Computed values

Formula, System, Theory, Remark, Thermochemical threshold energy at 0 K [eV]
gas-phase ion-pair formation e⁻ + AlPhCl2 → AlPhCl⁺ + Cl⁻ + e⁻, -, B2GP-PLYP-D3(BJ)//ωB97X-D3(BJ), not checked against measurements, 8.32
gas-phase dissociative ionization e⁻ + GeH(OMe)2 → GeH(OMe)⁺ + OCH3 + 2 e⁻, -, CCSD(T)//ωB97X-D3(BJ), not checked against measurements, 11.00
gas-phase dissociative ionization e⁻ + Si(iPr)Cl2 → SiCl2⁺ + iPr + 2 e⁻, -, PBE0-D3(BJ)//ωB97X-D3(BJ), not checked against measurements, 11.30
reaction YCl3(OH2)(g) + e⁻ → YCl3⁺(g) + H2O(g) + 2e⁻, -, CCSD(T)//ωB97X-D3(BJ), not checked against measurements, 11.92
dissociation of an isolated GaHCl molecule into GaH and Cl⁻ upon capture of a free electron, -, ωB97M-V//ωB97X-D3(BJ), not checked against measurements, -0.71
the gas-phase dissociative electron attachment e⁻ + W(NtBu)2(NMe2) → W(NtBu)(NMe2)⁻ + NtBu, -, PBE0-D3(BJ)//ωB97X-D3(BJ), not checked against measurements; a ground state's spin is unsure, 4.77
the gas-phase dissociative electron attachment e⁻ + BH2(CF3) → BH2 + CF3⁻, -, B2GP-PLYP-D3(BJ)//ωB97X-D3(BJ), not checked against measurements, 2.65
dissociation of an isolated WO3 molecule into WO2 and O⁻ upon capture of a free electron, -, B2GP-PLYP-D3(BJ)//ωB97X-D3(BJ), not checked against measurements, 4.97
gas-phase dissociative electron attachment e⁻ + GaMe2(SiMe3) → GaMe2⁻ + SiMe3, -, PBE0-D3(BJ)//ωB97X-D3(BJ), not checked against measurements, 1.96
gas-phase dissociative electron attachment e⁻ + Ti(C5Me5) → Ti + C5Me5⁻, -, r2SCAN-D4//ωB97X-D3(BJ), not checked against measurements; a ground state's spin is unsure, 2.67
gas-phase ion-pair formation e⁻ + Pd(allyl) → Pd⁺ + allyl⁻ + e⁻, -, r2SCAN-D4//ωB97X-D3(BJ), not checked against measurements, 9.96
electron-impact ion-pair formation from gas-phase AlHCl2 giving AlCl2⁺ and H⁻, -, ωB97M-V//ωB97X-D3(BJ), not checked against measurements, 10.59
gas-phase dissociative ionization e⁻ + Zr(NMe2)3 → Zr(NMe2)2⁺ + NMe2 + 2 e⁻, -, PBE0-D3(BJ)//ωB97X-D3(BJ), not checked against measurements, 9.20
gas-phase dissociative ionization e⁻ + BMeI2 → BMeI⁺ + I + 2 e⁻, -, PBE0-D3(BJ)//ωB97X-D3(BJ), not checked against measurements, 10.08
gas-phase dissociative ionization e⁻ + SiMe2(NC4H8) → SiMe(NC4H8)⁺ + CH3 + 2 e⁻, ligand: pyrrolidino, r2SCAN-D4//ωB97X-D3(BJ), not checked against measurements, 9.27
the gas-phase dissociative electron attachment e⁻ + RuCpMe → RuCp⁻ + CH3, -, B2GP-PLYP-D3(BJ)//ωB97X-D3(BJ), not checked against measurements; a ground state's spin is unsure, 2.57
production of CF3⁻ plus SF5 by dissociative attachment of a free electron to vapor-phase CF3SF5, parent molecule: trifluoromethylsulfur pentafluoride, PBE0-D3(BJ)//ωB97X-D3(BJ), not checked against measurements, 1.03
gas-phase dissociative electron attachment e⁻ + Zr(tBu)Cl3 → ZrCl3 + tBu⁻, -, PBE0-D3(BJ)//ωB97X-D3(BJ), not checked against measurements, 2.78
gas-phase dissociative electron attachment e⁻ + TiPhCl3 → TiPhCl2 + Cl⁻, -, ωB97M-V//ωB97X-D3(BJ), not checked against measurements, 0.39
the gas-phase dissociative ionization e⁻ + W(CO)(NH3) → W(NH3) + CO⁺ + 2 e⁻, -, ωB97M-V//ωB97X-D3(BJ), not checked against measurements, 15.66
reaction C3H6(g) + e⁻ → CH3CCH2⁻(g) + H(g), parent molecule: propene, CCSD(T)//ωB97X-D3(BJ), not checked against measurements, 3.91
reaction TiFCl(g) + e⁻ → TiCl⁻(g) + F(g), -, CCSD(T)//ωB97X-D3(BJ), not checked against measurements, 5.26
gas-phase dissociative ionization e⁻ + AlMe(NMe2) → Al(NMe2) + CH3⁺ + 2 e⁻, -, r2SCAN-D4//ωB97X-D3(BJ), not checked against measurements, 11.92
gas-phase dissociative electron attachment e⁻ + SiH3(NHMe) → SiH3⁻ + NHMe, -, PBE0-D3(BJ)//ωB97X-D3(BJ), not checked against measurements, 2.56
gas-phase ion-pair formation e⁻ + C6H5Cl → Ph⁺ + Cl⁻ + e⁻, parent molecule: chlorobenzene, B2GP-PLYP-D3(BJ)//ωB97X-D3(BJ), not checked against measurements, 8.79
gas-phase dissociative ionization e⁻ + InMe2(iPr) → InMe(iPr) + CH3⁺ + 2 e⁻, -, ωB97M-V//ωB97X-D3(BJ), not checked against measurements, 12.44
the gas-phase dissociative ionization e⁻ + H2 → H⁺ + H + 2 e⁻, parent molecule: hydrogen, CCSD(T)//ωB97X-D3(BJ), -, 18.03
gas-phase dissociative ionization e⁻ + HfBr(NMe2)3 → Hf(NMe2)3⁺ + Br + 2 e⁻, -, B2GP-PLYP-D3(BJ)//ωB97X-D3(BJ), not checked against measurements, 10.29
gas-phase dissociative ionization e⁻ + GeMe2(OMe)2 → GeMe(OMe)2 + CH3⁺ + 2 e⁻, -, PBE0-D3(BJ)//ωB97X-D3(BJ), not checked against measurements, 13.33
gas-phase dissociative electron attachment e⁻ + SeCl(OEt) → SeCl + OEt⁻, -, r2SCAN-D4//ωB97X-D3(BJ), not checked against measurements, 0.68
gas-phase ion-pair formation e⁻ + SiH3(OtBu) → SiH2(OtBu)⁺ + H⁻ + e⁻, -, ωB97M-V//ωB97X-D3(BJ), not checked against measurements, 9.71
gas-phase ion-pair formation e⁻ + CuF(vtms) → CuF⁻ + SiMe3(vinyl)⁺ + e⁻, vtms: vinyltrimethylsilane, ωB97M-V//ωB97X-D3(BJ), not checked against measurements, 9.79